| Compound | Space group | Method | Average Bader charge of Cu [e] | Average Bader charge of Au [e] | Average Bader charge of Si [e] |
|---|---|---|---|---|---|
| orthorhombic Cu₂AuSi | Pmmm | r²SCAN | 0.15 | -0.55 | 0.25 |